First-principles data

Formula; Case; Method; Remark; Isotropic ¹⁷O hyperfine coupling [MHz]; Principal ¹⁷O hyperfine value (smallest in size) [MHz]; Principal ¹⁷O hyperfine value (middle in size) [MHz]; Principal ¹⁷O hyperfine value (largest in size) [MHz]
amorphous InGaZnO4; "O atom (neighbours Ga at 1.91 Å (which has 4 O), In at 2.13 Å (3 O), In at 2.20 Å (5 O); 2.96 Å from the defect) at an O vacancy holding one H (charge 0; as H on metal; the missing O was bonded to 3 In and 1 Zn; nearest metals Zn at 1.8 Å, In at 2.2 Å, In at 2.4 Å, In at 2.4 Å and Ga at 3.7 Å)"; LAK on r2SCAN geometries; "not checked against measurements; a learned potential made the glass; it may ionize in a larger cell; this form is never the stable one in HSE06"; -52.8; -39.4; -39.9; -79.1
a-Ga-Zn-O (cation ratio Ga:Zn = 1:5); "O atom (neighbours Ga at 1.81 Å (which has 4 O), Ga at 1.86 Å (3 O), Zn at 1.98 Å (4 O); 3.56 Å from the defect) at an O vacancy holding one H (charge 0; as H on metal; the missing O was bonded to 1 Ga and 3 Zn; nearest metals Zn at 1.6 Å, Ga at 1.9 Å, Zn at 2.3 Å, Zn at 2.3 Å and Ga at 3.2 Å)"; HSE06 on r2SCAN geometries; "not checked against measurements; a learned potential made the glass; it may ionize in a larger cell; this form is never the stable one in HSE06"; -66.3; -55.6; -56.5; -86.7
amorphous In-Ga-Zn oxide (In:Ga:Zn = 5:1:3); "O atom (neighbours Zn at 1.98 Å (which has 4 O), In at 2.18 Å (5 O), In at 2.23 Å (6 O), In at 2.29 Å (5 O); 2.73 Å from the defect) at an O vacancy with one H 2.4 Å away (charge 0; as H on metal; the missing O was bonded to 2 In, 1 Ga and 1 Zn; the metals nearest to the vacant site are In at 2.0 Å, In at 2.0 Å, In at 2.6 Å, In at 3.3 Å and Ga at 3.5 Å)"; r²SCAN; "not checked against measurements; a learned potential made the glass; the structure isn't a minimum in HSE06; it may ionize in a larger cell; this form is never the stable one in HSE06"; -102; -93.0; -93.0; -122
a-InGaZnO (In:Ga:Zn = 3:1:1); "O atom (neighbours Ga at 1.92 Å (which has 3 O), Zn at 1.96 Å (4 O), In at 2.06 Å (5 O), In at 2.31 Å (5 O); 2.42 Å from the defect) at an O vacancy with one H 2.9 Å away (charge 0; as H on metal; the missing O was bonded to 2 In, 1 Ga and 1 Zn; the metals nearest to the vacant site are Ga at 1.6 Å, In at 2.2 Å, In at 2.3 Å, Zn at 2.4 Å and Ga at 3.2 Å)"; LAK on r2SCAN geometries; "not checked against measurements; a learned potential made the glass; the structure isn't a minimum in HSE06; it may ionize in a larger cell; this form is never the stable one in HSE06"; -66.7; -53.0; -53.5; -93.5
a-Ga-Zn-O (cation ratio Ga:Zn = 5:1); "O atom (neighbours Ga at 1.81 Å (which has 4 O), Ga at 1.85 Å (5 O), Zn at 1.95 Å (4 O); 3.09 Å from the defect) at an O vacancy holding one H (charge 0; as H on metal; the missing O was bonded to 2 Ga and 2 Zn; nearest metals Zn at 1.8 Å, Ga at 1.9 Å, Ga at 2.0 Å, Zn at 2.2 Å and Ga at 3.3 Å)"; HSE06 on r2SCAN geometries; "not checked against measurements; a learned potential made the glass; it may ionize in a larger cell; this form is never the stable one in HSE06"; -64.6; -54.1; -54.7; -85.1
a-InGaZnO (In:Ga:Zn = 1:4:1); "O atom (neighbours Ga at 1.91 Å (which has 3 O), In at 2.10 Å (5 O), In at 2.14 Å (6 O); 2.6 Å from the defect) at an O vacancy with one H 2.2 Å away (charge 0; as H on metal; the missing O was bonded to 3 Ga; the metals nearest to the vacant site are Ga at 1.6 Å, Ga at 1.7 Å, Ga at 2.4 Å, Ga at 3.7 Å and Ga at 3.7 Å)"; HSE06 on r2SCAN geometries; "not checked against measurements; a learned potential made the glass; this form is never the stable one in HSE06"; 4.7; -4.5; 8.2; 10.4
a-In-Ga-O (cation ratio In:Ga = 1:2); "O atom (neighbours Ga at 1.84 Å (which has 4 O), In at 2.10 Å (5 O), In at 2.12 Å (6 O); 3.93 Å from the defect) at an O vacancy holding one H (charge 0; as H on metal; the missing O was bonded to 1 In and 2 Ga; nearest metals Ga at 1.7 Å, Ga at 1.9 Å, Ga at 3.0 Å, Ga at 3.2 Å and In at 3.3 Å)"; HSE06 on r2SCAN geometries; "not checked against measurements; a learned potential made the glass; it may ionize in a larger cell; this form is never the stable one in HSE06"; -58.6; -50.1; -50.5; -75.1
a-In-Ga-O (cation ratio In:Ga = 1:5); "O atom (neighbours Ga at 1.80 Å (which has 4 O), Ga at 1.98 Å (5 O), In at 2.19 Å (4 O); 2.37 Å from the defect) at an O vacancy with one H 2.8 Å away (charge 0; as H on metal; the missing O was bonded to 1 In and 2 Ga; the metals nearest to the vacant site are Ga at 2.1 Å, In at 2.2 Å, Ga at 2.6 Å, In at 2.8 Å and Ga at 3.2 Å)"; LAK on r2SCAN geometries; "not checked against measurements; a learned potential made the glass; this form is never the stable one in HSE06"; -40.8; -28.9; -29.4; -64.1